* MgNiO2 [P4/mmm, No. 123]: r2SCAN+U+rVV10 density ρ 5.24 g/cc, decomposition energy (negative if stable) -4 meV per atom
* CsRh2P2 [I4/mmm, No. 139]: r2SCAN+rVV10 density ρ 6.09 g/cc, decomposition energy (negative if stable) -110 meV per atom, E_coh 4.77 eV/atom, Fermi-level density of states 0.26 per eV per atom
* dicobalt phosphide (Co2P) [P4/nmm, No. 129]: r²SCAN density ρ 7.61 g/cc, decomposition energy (negative if stable) 99 meV per atom, E_coh 4.64 eV/atom, Fermi-level density of states 0.35 per eV per atom; vs measured: Co2P (Pnma): density 7.55 g/cm³ (theoretical density)
* Na2PtCl6 [Fm-3m, No. 225]: r2SCAN+rVV10 density ρ 3.53 g/cc, decomposition energy (negative if stable) 76 meV per atom, E_coh 3.11 eV/atom
* Cs2CuB2O5 [Cc]: r2SCAN+rVV10 density ρ 4.63 g/cc, decomposition energy (negative if stable) 99 meV per atom, E_coh 5.29 eV/atom
* Be2CoO3 [Cmc2_1, No. 36]: r²SCAN density ρ 4.22 g/cc, decomposition energy (negative if stable) 63 meV per atom, E_coh 5.79 eV/atom
* La3BeCrS7 [P63]: r²SCAN density ρ 4.34 g/cc, decomposition energy (negative if stable) 25 meV per atom, E_coh 5.29 eV/atom
* nitrogen(IV) oxide (NO2) [Im-3, No. 204]: r2SCAN+D4 density ρ 1.44 g/cc, decomposition energy (negative if stable) 34 meV per atom; vs measured: NO2 (solid, Im-3): density 1.979 g/cm³ (78 K)
* CuVO3 [P2_1/m, No. 11], spin-unpolarized: r²SCAN density ρ 4.74 g/cc, E_coh 5.30 eV/atom
* Mn2BeGa [Fm-3m]: r²SCAN density ρ 6.20 g/cc, decomposition energy (negative if stable) 108 meV per atom, E_coh 3.38 eV/atom, Fermi-level density of states 0.37 per eV per atom
* Na3AgCu2O6 [P-1, No. 2]: r2SCAN+rVV10 density ρ 4.75 g/cc, decomposition energy (negative if stable) 15 meV per atom, E_coh 3.72 eV/atom
* Ti3NH4 [R-3m]: r²SCAN density ρ 4.38 g/cc, decomposition energy (negative if stable) -22 meV per atom, E_coh 4.44 eV/atom, Fermi-level density of states 0.39 per eV per atom
* Zn2B2O5 [C2/c, No. 15]: r²SCAN density ρ 3.79 g/cc, E_coh 5.44 eV/atom
* Cs3BP2 [Immm, No. 71]: PBE density ρ 3.34 g/cc, decomposition energy (negative if stable) 12 meV per atom, E_coh 2.97 eV/atom; vs measured: Cs3BP2 (monoclinic): density 3.548 g/cm³ (single crystal, X-ray density)
* rubidium fluoroborate (RbBF4) [F-43m, No. 216]: PBE density ρ 2.62 g/cc, decomposition energy (negative if stable) 28 meV per atom, E_coh 4.94 eV/atom
* SrPt3Ge2 [P6/mmm, No. 191]: r²SCAN density ρ 12.11 g/cc, E_coh 5.14 eV/atom, Fermi-level density of states 0.69 per eV per atom
* Pu2PTe [R-3m]: PBE density ρ 9.92 g/cc, decomposition energy (negative if stable) 2 meV per atom, E_coh 4.31 eV/atom, Fermi-level density of states 3.17 per eV per atom
* K3LuI6 [C2, No. 5]: r2SCAN+rVV10 density ρ 3.80 g/cc, decomposition energy (negative if stable) 39 meV per atom, E_coh 3.20 eV/atom
* stannic selenite (Sn(SeO3)2) [P2_1/c, No. 14]: PBE density ρ 4.28 g/cc, decomposition energy (negative if stable) -38 meV per atom, E_coh 4.05 eV/atom; vs measured: density 4.68 g/cm³ (β, monoclinic, single crystal, calculated from X-ray cell)
* silver aluminium telluride (AgAlTe2) [I-42d, No. 122]: r²SCAN density ρ 5.27 g/cc, decomposition energy (negative if stable) -49 meV per atom, E_coh 3.19 eV/atom
* Ru(CN)2 [P42/mnm]: r²SCAN density ρ 3.93 g/cc, decomposition energy (negative if stable) 399 meV per atom, E_coh 5.83 eV/atom
* Li3CuRh4O8 [R-3m, No. 166]: r²SCAN density ρ 6.71 g/cc, decomposition energy (negative if stable) 75 meV per atom, E_coh 4.51 eV/atom
* IrGa3 [Pm-3n, No. 223]: PBE density ρ 10.93 g/cc, E_coh 4.06 eV/atom, Fermi-level density of states 0.33 per eV per atom
* FeOs2O6 [C2/m]: r2SCAN+U density ρ 9.48 g/cc, Fermi-level density of states 0.079 per eV per atom
* potassium hexafluoromolybdate(III) (K3MoF6) [P2_1/c, No. 14]: r2SCAN+U density ρ 3.12 g/cc, decomposition energy (negative if stable) -39 meV per atom; vs measured: K3MoF6 ((NH4)3FeF6 type, Fm-3m): density 3.23 g/cm³
* Ra4S3 [Pm-3m]: r2SCAN+rVV10 density ρ 5.86 g/cc, E_coh 4.19 eV/atom, Fermi-level density of states 0.303 per eV per atom
* Ca3Mn5O12 [R3]: r²SCAN density ρ 4.82 g/cc, decomposition energy (negative if stable) 76 meV per atom, E_coh 5.26 eV/atom
* NaLiBa2H6 [P4/mmm, No. 123]: r²SCAN density ρ 3.70 g/cc, decomposition energy (negative if stable) 17 meV per atom, E_coh 2.62 eV/atom
* KFeO2 [I-42d]: PBE density ρ 3.27 g/cc, E_coh 4.53 eV/atom
* potassium manganese trifluoride (KMnF3) [Cmcm, No. 63]: r2SCAN+U density ρ 3.47 g/cc, decomposition energy (negative if stable) 43 meV per atom; vs measured: KMnF3 (cubic perovskite, Pm-3m): density 3.409 g/cm³ (298 K, X-ray density)
* GeVF6 [R-3, No. 148]: r2SCAN+U density ρ 4.03 g/cc
* half-Heusler TiPtGe: PBEsol density ρ 10.11 g/cc